Q: What does r2SCAN+rVV10 give for FrK₂Ag₃Bi₂ (R3̄m, no. 166)?
A: The field gradient Vzz (Fr) is -4.45 ×10²¹ V/m², the field gradient's asymmetry (Fr) is 0.00, the field gradient Vzz (K) is 1.73 ×10²¹ V/m², the field gradient's asymmetry (K) is 0.00, the quadrupole coupling size (K) is 2.53 MHz and the highest NQR line (K) is 1.26 MHz.

Task: estimate the DFT (r2SCAN) result for Ta₂Nb₅Co₆ (R3̄m, no. 166) (remark: With all its spins parallel, the crystal lies 9.4 meV per spin above this order in r2SCAN, which is far less than in the model. So its spins don't follow the model, and none of these values can be relied on).
Answer: mean spins with what they induce (Co) 0.88 μB

Q: What does r2SCAN+rVV10 give for SrU2S6 (P-31m)?
A: The sizes of spin moments (with spin-orbit coupling, U) is 1.08 μB.

Q: What does DFT (r2SCAN) give for La₂Pd₃AuGa₄ (P4̄m2, no. 115) (remark: metallic, and in good metals electrons carry most of the heat)?
A: The bulk over shear modulus is 5.87, the longitudinal sound speed is 3.82 km/s, the transverse sound speed is 1.42 km/s, the mean sound speed is 1.62 km/s, the Debye temperature is 177 K and the minimum lattice thermal conductivity is 0.50 W/(m K).